DFT results

## LaIrGa2 (space group Cmcm)
TM results
remark: doubtful: it includes the strain energy of another functional's geometry
energy of formation: -0.72 eV per atom

## C2N4O4S3 (space group C2/c), at 3 gigapascals
SCAN+rVV10 results
mean electron mass: 2.40 electron masses

## Gd2S3-type scandium oxide (space group Pnma)
DFT (LDA) results
calculated smallest direct gap: 2.325 eV
experimental value: Sc2O3 (Ia-3): band gap = 6.0 eV (approximate)

## Rb3CrTe4 (space group I-43m)
N12 results
volume: 41.4 Å³ per atom

## Cr3Mn (space group Cmcm)
PET-OMat-S (machine-learned potential) results
volume: 11.4 Å³ per atom

## HfTi2Cr2N5 (space group R3m), (0001) in-plane biaxial strain of +2.4%
DFT (r2SCAN) results
net moment: 0.53 μB per atom

## K2SnSeTe (space group P21/m), +1.5% uniaxial strain along [010]
hybrid DFT (HSE06) results
lattice constant a: 9.246 Å
lattice constant b: 4.552 Å
lattice constant c: 9.805 Å
density: 3.330 g/cm³
mean distance to the nearest neighbour: 2.950 Å
shortest distance from Se to its first shell of neighbours: 2.579 Å

## YSc2InN (space group P4/mmm), -1.5% biaxial strain in the (100) plane
DFT (r2SCAN) results
calculated band gap: 0.00 eV

## Mg2NbN3 (space group C2/c), using the Mg2SbN3 cell parameters
hybrid DFT (HSE06) results
calculated band gap: 2.32 eV

## Cr4Al3 (space group I4/mmm), (001) in-plane biaxial strain of +1.6%
DFT (PBEsol) results
remark: doubtful
density of states within about 0.2 eV of the Fermi level: 0.450 states/eV per atom
spin polarisation near the Fermi level: 14.97 %
largest spin moment on one atom: 0.858 μB
energy relative to the unstrained cell: 5.796 meV/atom
mean in-plane stress, positive in tension: 4.674 GPa

## BaAuSeF (space group P4/nmm), using the BaAgSeF cell parameters
DFT (PBEsol) results
mean distance to the nearest neighbour: 2.688 Å
mean distance from the Au site to its 8 nearest neighbours: 2.892 Å

## Mg2ZnHgSe4 (space group Cm)
DFT (r2SCAN) results
volume: 26.1 Å³ per atom